First-principles data

Zn4Te3Se (P-43m) by DFT-PBEsol => effective mass of electrons 0.09 m₀
WS2 (P63/mmc), sheet, 1 layer by PBE+D3(BJ) => effective mass of electrons 0.32 m₀
HgZnSnSe2S2 (C2) by GLLB-SC => effective mass of electrons 0.17 m₀
Zn3Cd5S4Se2Te2 (Cm) by mBJ => effective mass of electrons 0.22 m₀
Ga2AlAs3 (Cc) by DFT-PBEsol => effective mass of electrons 0.06 m₀
Bi4S3Se3 (C2/m) by PBE+D3 => effective mass of electrons 0.15 m₀
Cr2ICl2Br3, sheet by RPBE+U (remark: doubtful) => effective mass of electrons 4.38 m₀
InGaSe2 (P-3m1) by r²SCAN+D3(BJ) => effective mass of electrons 0.13 m₀
Y4O4TeSe (Cmmm) by DFT-PBEsol (remark: doubtful) => effective mass of electrons 2.69 m₀
rhombohedral CrCl3, sheet, thickness 1 layer by rev-vdW-DF2 (remark: doubtful) => effective mass of electrons 3.13 m₀
ZnCdSc4O8 (R3m) by DFT-PBEsol => effective mass of electrons 0.51 m₀
Mg4SnSiO8 (F-43m) by DFT-PBEsol => effective mass of electrons 0.33 m₀
WSSe (R3m), sheet, 3 layers by DFT-PBE => effective mass of electrons 0.67 m₀
HfPbSi4N8 (P1) by DFT-PBE => effective mass of electrons 0.42 m₀
Ge2SSe (P2_1/m), sheet, thickness of 3 layers by DFT (LDA) (remark: doubtful) => effective mass of electrons 0.31 m₀
K4BePAs (R3m) by RPBE+D3 => effective mass of electrons 0.30 m₀
MgHgZn3S5 (R3m) by PBE+D3 => effective mass of electrons 0.17 m₀
PbZnO2 (P4mm), sheet, 1 layer by DFT (LDA) => effective mass of electrons 0.38 m₀
Cd6Hg2MgZnSe10 (P1) by DFT-r2SCAN => effective mass of electrons 0.08 m₀
antiperovskite Na3OBr by DFT (LDA) => effective mass of electrons 0.28 m₀
InGaS2 (R3m), sheet, 1 layer by DFT (LDA) => effective mass of electrons 0.20 m₀
chalcopyrite MgGeP2 by DFT-PBE (remark: doubtful) => effective mass of electrons 0.42 m₀
BiAsSe2Te (R3m) by PBE+D3(BJ) => effective mass of electrons 0.12 m₀
Al4AsSb3 (P-43m) by WC => effective mass of electrons 0.17 m₀
Li2ZnGe2O6 (P2) by DFT-PBE => effective mass of electrons 0.42 m₀
CdZn3O4 (Pm) by DFT (LDA) => effective mass of electrons 0.10 m₀
Sn2SeO3 (R-3m) by DFT-r2SCAN => effective mass of electrons 0.28 m₀
ZnAl2Se4 (C2) by mBJ => effective mass of electrons 0.26 m₀
MgGeSi2O6 (R3) by MS2 => effective mass of electrons 1.19 m₀
Pb4SnS2Se3 (R-3m) by DFT-PBE (remark: doubtful: the gap is so narrow that the bands may be inverted) => effective mass of electrons 0.12 m₀
W2MoS3Se3 (Cm) by PBE+D3(BJ) (remark: doubtful) => effective mass of electrons 0.56 m₀
CdAl2O4 (Cmcm) by DFT-PBEsol => effective mass of electrons 0.29 m₀